Simulation summary

With r2SCAN+rVV10, we obtain for Ca,Ta-codoped polar orthorhombic Hf₀.₅Zr₀.₅O₂ (Pca2₁) with 6.25% Ca and 12.5% Ta on the cation sites (stress-free, one quasi-random Hf13Zr13Ta4Ca2O64 cell) an effective coordination number of Ca of 6.7, a mean Ca bond length of 2.290 angstrom, an effective coordination number of O of 3.3 and a mean O bond length of 2.123 angstrom.